Computed values

According to r2SCAN on HSE06 geometries, Fe_i in corundum (Al2O3) (charge -1, spin 1/2, about C1 symmetry) (remark: this charge is never the stable one) has a net spin on all the Al atoms of -0.13 electrons, a net spin on all the Fe atoms of 1.14 electrons and a net spin on all the O atoms of 0.00 electrons.